Simulation summary

compound & system & method & remark & Zr 3d5/2 binding energy shift relative to the substrate peak [eV] \\
\hline
hydroxylated ($\bar{1}$11) surface of monoclinic ZrO$_{2}$ with 4.5 bridging OH groups per nm² & surface Zr atom (bonded to 7 O and H; 1.2 Å below the adsorbate-free surface's top heavy atom) beside intact adsorbed SiH2(NEt2)2, adsorbed at a surface density of 0.75 × 10¹⁴ per cm² & HSE06 ΔSCF on r2SCAN+rVV10 geometries & its lab check passed, but had no case like this; a bond of the surface opens; less sure for a transition metal in a compound & 0.25 \\